Computed values

Compound & Case & Functional & Remark & Initial-state O 1s core-level binding energy shift relative to the O average in the defect-free film [eV] & Initial-state contribution to the O 1s binding energy shift, referenced to the same atom with no defect present [eV] \\
\hline
reduced-density amorphous InGaZnO$_4$ (ρ = 5.53 g cm⁻³) & O atom (bonded to 2 In and 1 Zn; to 3 In and 1 Zn without the defect; 2.65 Å from the defect) at an O vacancy (charge +2; the missing O was bonded to 2 In and 1 Ga; nearest metals In at 2.2 Å, Ga at 2.3 Å, In at 2.4 Å, In at 3.3 Å and Ga at 3.6 Å) & DFT-r2SCAN & not checked against measurements; a learned potential made the glass; without the cell's charged background, about 0.2 eV higher per unit of positive charge; with the core hole its sign may differ & 0.30 & 0.56 \\